Calculated properties

| compound | system | theory | remark | mean ICOHP per Cl-Ga bond, added Cl with 1 Ga neighbors [eV] | mean ICOBI per Cl–Ga bond, added Cl with 1 Ga neighbors |
|---|---|---|---|---|---|
| GaN(0001) (0.75 ML OH and 0.25 ML H2O filling the Ga top sites) + 3.8 HCl adsorbed per nm² | 1.05 nm² slab cell | r2SCAN+rVV10 | a rebuilt layer, which a real surface needn't reach; from a provisional projection; the polar slab has an unscreened field; the starting surface has a lower form | -6.71 | 0.84 |